Simulation summary

Ni at the Σ11 (113)[1-10] symmetric tilt grain boundary in bcc Mo, substituting for Mo 1.1 Å from the boundary plane, one solute atom per 0.99 nm²; DFT (r2SCAN) (remark: this method missed its lab check); dopant or impurity segregation energy, bulk Mo substitutional site as zero (negative if trapped) -0.96 eV